LAK on r2SCAN geometries gives a Ga atom (with a share of the trapped electrons; neighbours O at 1.89, 1.89 and 1.91 Å; nearest metal Zn at 2.40 Å; 2.42 Å from the defect) at an O vacancy holding one H (charge -1; as H on metal; the missing O was bonded to 2 Ga and 2 Zn; nearest metals Zn at 2.0 Å, Ga at 2.0 Å, Zn at 2.0 Å, Ga at 2.4 Å and Zn at 3.3 Å) in amorphous InGaZnO4 (remark: such values missed their lab check; a learned potential made the glass; metals trap two of the electrons, and in HSE06 such forms are almost never as stable as charge +1) a quadrupole coupling C_Q of ⁷¹Ga of 14.8 MHz and a field-gradient asymmetry η of 0.64.